Calculated properties

* Cs2K2OBr2 (I4/mmm): vdW-DF-C09 electron effective mass m* 0.35 m_0
* beta-aluminum titanate, +2% uniaxial strain along [001], other dimensions held: PBEsol (remark: without LO-TO splitting) ω_max(Γ) 855 cm-1
* matlockite-type SrFI: HSE06+BSE n_BSE(589 nm) 2.008
* V5RhSi2 (P-4m2): MACE-MPA-0 (machine-learned potential) minimum optical phonon frequency ω_min at the Γ point (imaginary modes negative) 123.1 cm-1
* Ga7N5As2 (R3m): PET-MAD-S 1.6 (machine-learned potential) C44 25.90 GPa, VRH Poisson's ratio 0.301, polycrystalline longitudinal sound velocity 4.988 km s⁻¹, v_t (polycrystal) 2.663 km s⁻¹, Θ_D (elastic) 362.5 K
* ordered Ta1.5Nb2.5Au (Amm2), at 4 GPa: N12 cell volume per atom 17 A^3/atom
* AgCuZnGeTe4 (I-4), +1.5% biaxial strain in the (001) plane, other dimensions held: r2SCAN+SOC density of electronic states g(E) within roughly 0.2 eV on either side of the Fermi level 0.073 states/eV per atom
* Zr6WPt (I4/mmm), at 4.5 GPa: r2SCAN (remark: without LO-TO splitting) ω_max(Γ) 210 cm-1